Calculated properties

Task: estimate the r2SCAN result for an In atom (neighbours O at 2.03, 2.07, 2.11, 2.32 and 2.49 Å; nearest metal Zn at 3.14 Å; 4.53 Å from the defect) at an O vacancy (charge +1; the missing O was bonded to 1 In and 2 Zn; nearest metals Zn at 1.7 Å, In at 1.9 Å, Zn at 2.3 Å, In at 3.3 Å and Zn at 3.3 Å) in a-InGaZnO4 (cooling rate 270 K/ps) (remark: a learned potential made the glass; it may ionize in a larger cell; this form is never the stable one in HSE06).
Answer: net s spin on the atom (in its PAW sphere) 0.002 electrons, net p spin on the atom (in its PAW sphere) 0.000 electrons and net d spin on the atom (in its PAW sphere) 0.000 electrons